DFT results

- MoVTe$_{4}$ (P$\bar{6}$m2, no. 187), [1$\bar{1}$00] axis strained uniaxially by -1.5%: PBEsol+DMFT largest lasting moment of a d shell in the paramagnet 0.770 μB, largest instantaneous moment of a d shell 2.008 μB, mass enhancement of the quasiparticles 1.739